Calculated properties

r²SCAN+rVV10 run on isolated TiO₂(100) slab of 8 cation layers cleaved from bulk anatase (I41/amd), 2×1 lateral supercell (A = 72 Å²), top and bottom surfaces each carrying 4 HCl (remark: not checked against measurements) finished: surface stress along the cell's 7.55 Å edge (positive if tensile) = 0.40 N/m, surface stress perpendicular to the cell's 7.55 Å edge (positive if tensile) = 0.15 N/m, magnitude of the shear surface stress along the cell's 7.55 Å edge = 0.03 N/m